Computed values

[r²SCAN+rVV10] Y2C3Sb (space group P-1, #2): crystal density = 5.15 g cm⁻³, decomposition energy (negative if stable) = 83 meV atom⁻¹, cohesion energy = 6.37 eV per atom, Fermi-level density of states = 0.23 per eV per atom
[r²SCAN+rVV10] Ag2TaNbTe5 (space group P1): crystal density = 7.85 g cm⁻³, decomposition energy (negative if stable) = 80 meV atom⁻¹, cohesion energy = 4.05 eV per atom, Fermi-level density of states = 0.34 per eV per atom
[r2SCAN meta-GGA] VRu2B (space group P21/c, #14), spin-unpolarized: volume per atom = 11.4 Å3/atom
[r2SCAN meta-GGA] mackinawite (iron(II) sulfide) (space group P4/nmm, #129) (remark: the magnetic order is undecided): maximum on-site magnetic moment = 2.95 Bohr magnetons, μ_0M_s = 0.00 T [observed: FeS (hexagonal): ordered moment = 4 μB (for Fe, neutron diffraction)]